Relaxed structures from a DFT study of the aqueous equilibrium [Ag(H2O)4]⁺ + Br⁻ ⇌ [AgBr(H2O)3] + H2O

They can include metastable forms and fragments. Learned potentials proposed many of the starting structures.

A dissolved species (1 Ag, 1 Br, 2 H and 1 O atoms, singlet), relaxed in B3LYP-D4 in a continuum of water:
5
pbc="F F F"
Ag -0.448 -0.32 0.829
Br -1.781 -1.321 2.663
O 0.775 0.593 -0.774
H 1.213 -0.074 -1.329
H 0.241 1.123 -1.389

A dissolved species (1 Ag, 1 Br, 4 H and 2 O atoms, singlet), relaxed in B3LYP-D4 in a continuum of water:
8
pbc="F F F"
Ag 0.499 0.958 -0.554
Br 0.072 3.04 -1.898
O 1.589 -0.599 0.729
O -1.378 -0.805 -0.386
H 2.125 -0.188 1.427
H 0.955 -1.164 1.201
H -1.788 -0.7 0.488
H -2.074 -0.542 -1.008

A dissolved species with 12 outer waters (1 Ag, 1 Br, 28 H and 14 O atoms, singlet), relaxed in B3LYP-D4 in a continuum of water:
44
pbc="F F F"
Ag 0.613 -0.153 -1.952
Br 1.618 1.613 -3.551
O 0.904 -0.923 0.268
O -1.739 0.708 -1.223
H 1.042 -0.079 0.767
H 0.049 -1.311 0.57
H -1.558 1.03 -0.306
H -1.747 1.512 -1.792
O 1.813 3.227 -0.511
H 0.896 3.567 -0.403
H 1.808 2.778 -1.379
O -2.622 -1.782 -1.484
H -2.448 -0.804 -1.453
H -3.535 -1.901 -1.786
O 1.541 1.397 1.52
H 1.773 2.027 0.795
H 2.387 1.043 1.887
O -1.377 -2.389 0.901
H -1.927 -2.241 0.098
H -0.802 -3.153 0.67
O -2.211 -0.529 2.772
H -3.171 -0.626 2.86
H -1.931 -1.267 2.184
O 0.441 -4.192 -0.248
H 0.323 -3.656 -1.066
H 1.306 -3.921 0.098
O -0.859 3.958 -0.112
H -1.113 4.794 0.308
H -1.165 3.244 0.49
O -1.235 1.609 1.345
H -0.279 1.505 1.538
H -1.678 0.913 1.889
O -1.401 3.038 -2.681
H -0.525 2.777 -3.026
H -1.209 3.501 -1.835
O -0.17 -2.511 -2.39
H -1.132 -2.365 -2.216
H -0.104 -2.779 -3.318
O 3.061 -2.28 1.229
H 2.235 -1.877 0.86
H 2.757 -2.891 1.917
O 3.832 0.132 2.382
H 3.914 0.031 3.343
H 3.625 -0.772 2.043

A dissolved species with 12 outer waters (1 Ag, 1 Br, 26 H and 13 O atoms, singlet), relaxed in B3LYP-D4 in a continuum of water:
41
pbc="F F F"
Ag -1.886 -2.268 1.135
Br -4.096 -2.059 2.271
O -0.055 -1.944 0.011
H 0.284 -2.616 -0.646
H -0.304 -1.127 -0.508
O 0.448 0.944 2.937
H -0.517 0.818 3.135
H 0.807 1.453 3.68
O 2.642 -1.399 -2.499
H 3.017 -1.022 -1.67
H 2.009 -0.713 -2.807
O 1.894 -1.116 1.778
H 1.426 -0.393 2.255
H 1.21 -1.474 1.166
O -2.245 0.8 3.274
H -2.701 -0.038 3.079
H -2.475 1.393 2.515
O -3.715 0.272 -0.434
H -3.986 -0.397 0.223
H -4.453 0.332 -1.061
O 2.266 2.09 -1.168
H 1.816 1.69 -1.943
H 2.785 1.344 -0.786
O 1.128 -3.527 -1.763
H 0.589 -3.799 -2.521
H 1.705 -2.789 -2.1
O -0.982 0.274 -1.13
H -1.953 0.229 -0.996
H -0.662 0.979 -0.509
O 3.525 -0.17 -0.146
H 4.451 -0.198 0.139
H 2.985 -0.499 0.624
O 0.073 2.206 0.488
H 0.902 2.246 -0.052
H 0.32 1.794 1.348
O 0.829 0.633 -3.121
H 0.032 0.5 -2.552
H 0.503 0.904 -3.992
O -2.712 2.414 1.083
H -3.118 1.746 0.49
H -1.787 2.488 0.773

A dissolved species with 12 outer waters (1 Ag, 1 Br, 30 H and 15 O atoms, singlet), relaxed in B3LYP-D4 in a continuum of water:
47
pbc="F F F"
Ag -1.181 1.733 -1.654
Br -2.649 3.189 -3.098
O 0.39 0.401 -0.829
O -0.917 -1.87 -0.289
H 0.762 0.771 0.018
H -0.053 -0.46 -0.585
H -1.388 -1.673 0.555
H -0.278 -2.598 -0.116
O -2.621 1.357 0.61
H -2.395 2.222 1.035
H -3.484 1.498 0.158
O 0.485 -0.543 3.055
H -0.424 -0.699 2.713
H 1.052 -1.238 2.64
O -4.894 1.903 -0.902
H -4.382 2.277 -1.649
H -5.327 1.117 -1.272
O -1.877 3.762 1.664
H -0.936 3.829 1.358
H -1.828 3.761 2.632
O 1.561 1.332 1.407
H 2.434 0.925 1.206
H 1.145 0.736 2.083
O 0.668 3.806 0.692
H 1.239 4.492 1.068
H 1.061 2.949 0.987
O -1.092 -1.828 -3.047
H -1.061 -0.899 -3.324
H -1.194 -1.793 -2.069
O -2.068 -0.869 1.967
H -2.832 -1.207 2.458
H -2.364 -0.024 1.528
O 1.136 -3.694 -0.233
H 1.036 -4.657 -0.203
H 1.344 -3.463 -1.178
O 2.305 -2.241 1.843
H 1.933 -2.776 1.107
H 2.87 -1.567 1.405
O 1.548 -2.808 -2.764
H 2.051 -1.985 -2.569
H 0.64 -2.486 -2.965
O 2.723 -0.401 -1.968
H 1.855 -0.034 -1.656
H 3.032 0.203 -2.661
O 3.74 -0.171 0.578
H 3.538 -0.246 -0.386
H 4.697 -0.034 0.647
